formula	method	remark	result
amorphous As22Te78	r2SCAN+rVV10	a learned potential made the glass	harmonic heat capacity (100 K) 0.177 J/(g K); harmonic heat capacity (150 K) 0.196 J/(g K); harmonic heat capacity (200 K) 0.203 J/(g K); harmonic heat capacity (250 K) 0.207 J/(g K); harmonic heat capacity (300 K) 0.210 J/(g K); harmonic heat capacity (400 K) 0.212 J/(g K)
a-(ZnO)0.469(SnO2)0.413(In2O3)0.117	r2SCAN meta-GGA	a learned potential made the glass	static dielectric constant 15.600